Simulation summary

At the PBE0-D3(BJ)//ωB97X-D3(BJ) level, the gas-phase oxidative addition Rh(Me-amd)(CO)2 + Cl2 → Rh(Me-amd)Cl2(CO)2 (Me-amd: N,N'-dimethylacetamidinate) (remark: the same calculation in ωB97M-V missed its lab check on transition metals' reaction enthalpies; a species has a lower, rearranged form; the path may end in a higher isomer of the product) shows a reaction enthalpy at 298 K of -203.1 kJ/mol.
According to ωB97M-V//ωB97X-D3(BJ), gas-phase ligand exchange between Rh(C$_2$H$_5$)$_2$Cl and Zn(C$_2$H$_5$)$_2$ to form Rh(C$_2$H$_5$)$_3$ and Zn(C$_2$H$_5$)Cl (remark: not checked against measurements) has a reaction enthalpy at 298 K of -50.6 kJ/mol, a Gibbs energy of reaction at 100 °C and 1 bar of -46.7 kJ/mol, a Gibbs energy of reaction at 200 °C and 1 bar of -45.9 kJ/mol, a Gibbs energy of reaction at 300 °C and 1 bar of -45.1 kJ/mol and a Gibbs energy of reaction at 400 °C and 1 bar of -44.3 kJ/mol.
According to ωB97M-V//ωB97X-D3(BJ), the formation of [CuH(acac)I] from [Cu(acac)] and HI by gas-phase oxidative addition (acac: acetylacetonate) (remark: this method missed its lab check on transition metals' reaction enthalpies; a species has a lower, rearranged form; a species is a high-lying triplet, not what would really form) has a reaction enthalpy at 298 K of 104.0 kJ/mol, a Gibbs energy of reaction at 100 °C and 1 bar of 148.0 kJ/mol, a Gibbs energy of reaction at 200 °C and 1 bar of 160.3 kJ/mol, a Gibbs energy of reaction at 300 °C and 1 bar of 172.6 kJ/mol and a Gibbs energy of reaction at 400 °C and 1 bar of 184.7 kJ/mol.
According to PBE0-D3(BJ)//ωB97X-D3(BJ), the gas-phase ligand-exchange reaction Hf(N(CH$_3$)$_2$)4 + SiH$_2$Cl$_2$ → Hf(N(CH$_3$)$_2$)3Cl + SiH$_2$ClN(CH$_3$)$_2$ (remark: not checked against measurements) has a reaction enthalpy at 298 K of -95.3 kJ/mol.